compound  system  method  remark  result
methyl-functionalized amorphous SiO2 (model of SiOCH) with 2.8 Si-CH3/nm² and 1.4 OH/nm²  reaction O-H* + Ru(dmbd)(CO)3 → O-Ru(CO)3(dmbd·H)* (Ru(dmbd)(CO)3 = tricarbonyl(2,3-dimethylbutadiene)ruthenium) at a full inhibitor layer of (dimethylamino)trimethylsilane (bound by SiMe3(NMe2) + H* → SiC3H9* + C2H7N; 0.7 per nm²), 1.45 nm² slab cell, gas phase at 10 Pa  transition-state theory on r²SCAN+rVV10  not checked against measurements; an unconfirmed saddle; one patch of a glass that a learned potential made; the product can fall back, so it assumes a further step that takes 1 s; the slab may have a lower form; with estimated vibrations  log10 of the net rate per site in s⁻¹, ignoring competing reactions (150 °C) -18.4; log10 of the net rate per site in s⁻¹, ignoring competing reactions (250 °C) -17.4; log10 of the net rate per site in s⁻¹, ignoring competing reactions (350 °C) -17.1
amorphous Al2O3 with 7.2 OH/nm²  reaction [C6H6N]* + Mo(CO)6 → [C6H6N]Mo(CO)5* + CO at a full inhibitor layer of aniline (bound by aniline + OH* → C6H6N* + H2O; 4.5 per nm²), less one molecule per cell,, 1.11 nm² slab cell, gas phase at 10 Pa  transition-state theory on optB88-vdW//r²SCAN+rVV10  not checked against measurements; one patch of a glass that a learned potential made; the slab has a lower form; with estimated vibrations  log10 of the net rate per site in s⁻¹, ignoring competing reactions (150 °C) -14.1; log10 of the net rate per site in s⁻¹, ignoring competing reactions (250 °C) -11.4; log10 of the net rate per site in s⁻¹, ignoring competing reactions (350 °C) -9.6
pristine Ru(0001)  reaction [C4H9S]* + MoO2Cl2 → Cl* + [C4H9S]MoO2Cl* at a full inhibitor layer of butanethiol (bound by BuSH → C4H9S* + ½ H2; 5.7 per nm²), 1.57 nm² slab cell, gas phase at 10 Pa  transition-state theory on r²SCAN+rVV10  not checked against measurements; from a constrained structure, not a true saddle; the separated products may be too high; the top may be a constrained point on the way into the layer; with estimated vibrations  log10 of the net rate per site in s⁻¹, ignoring competing reactions (250 °C) -19.5; log10 of the net rate per site in s⁻¹, ignoring competing reactions (400 °C) -15.2; log10 of the net rate per site in s⁻¹, ignoring competing reactions (550 °C) -12.5
amorphous HfO2 with 6.7 OH per nm²  reaction CH3O3S* + H* → MeSO3H at a full inhibitor layer of methanesulfonic acid (bound by MeSO3H + OH* → CH3SO3* + H2O; 4.2 per nm²), 1.19 nm² cell  transition-state theory on ωB97M-V//r²SCAN+rVV10  r2SCAN+rVV10 missed its lab check on layers' densities and losses; a higher saddle may lie on the way; one patch of a glass that a learned potential made; the loss may only thin the layer  log10 of the net rate per site in s⁻¹, ignoring competing reactions (150 °C) -10.2; log10 of the net rate per site in s⁻¹, ignoring competing reactions (250 °C) -4.7; log10 of the net rate per site in s⁻¹, ignoring competing reactions (350 °C) -1.0; log10 of the net rate per site in s⁻¹, ignoring competing reactions (450 °C) 1.7
amorphous Si3N4 with 4.3 NH2 and 4.3 NH per nm²  reaction RuO4 → RuO4* (in which the surface's Si-N bond parts) at a full inhibitor layer of pivalic acid (bound by tBuCOOH + NH2* → C5H9O2* + NH3; 3.4 per nm²), 1.16 nm² cell, gas at 10 Pa  transition-state theory on r²SCAN+rVV10  not checked against measurements; a structure isn't fully relaxed; from a constrained structure, not a true saddle; its edge-sharing tetrahedra may be unusually reactive; its electronic state is in doubt; one patch of a glass that a learned potential made; other bonds change too; the final products' energy is unknown; the slab has a lower form; with estimated vibrations  log10 of the net rate per site in s⁻¹, ignoring competing reactions (150 °C) -42.4; log10 of the net rate per site in s⁻¹, ignoring competing reactions (250 °C) -34.1; log10 of the net rate per site in s⁻¹, ignoring competing reactions (350 °C) -28.5
TiN(111), with a full layer of O in the places of the next N, and H on one O in three  reaction OH* + Hacac → acac* + H2O (Hacac = acetylacetone (enol)), 0.93 nm² cell, gas at 10 Pa  transition-state theory on r²SCAN+rVV10  this method missed its lab check on sticking probabilities; a higher saddle may lie on the way  log10 of the net rate per site in s⁻¹, ignoring competing reactions (150 °C) -24.6; log10 of the net rate per site in s⁻¹, ignoring competing reactions (250 °C) -20.0; log10 of the net rate per site in s⁻¹, ignoring competing reactions (350 °C) -16.9; log10 of the net rate per site in s⁻¹, ignoring competing reactions (450 °C) -14.6
bare W(110)  reaction MoCp2H2 → MoH(C5H5)2* + H* (MoCp2H2 = bis(cyclopentadienyl)dihydridomolybdenum) at a full inhibitor layer of aniline (bound by aniline → C6H6N* + ½ H2; 2.0 per nm²), less one molecule per cell,, 1.48 nm² cell, gas at 10 Pa  transition-state theory on rev-vdW-DF2//r²SCAN+rVV10  not checked against measurements; an unconfirmed saddle; assumes that the H is carried off; with estimated vibrations  log10 of the net rate per site in s⁻¹, ignoring competing reactions (150 °C) 4.2; log10 of the net rate per site in s⁻¹, ignoring competing reactions (250 °C) 4.2; log10 of the net rate per site in s⁻¹, ignoring competing reactions (350 °C) 4.1